First-principles data

Formula, Space group, Functional, Density [g/cm³]
Co-Ir compound Co2Ir, "C2/m, #12", r²SCAN, 14.1
Hf2MoFe5B2 (hafnium molybdenum iron boride), "P4/mbm, #127", r²SCAN, 10.8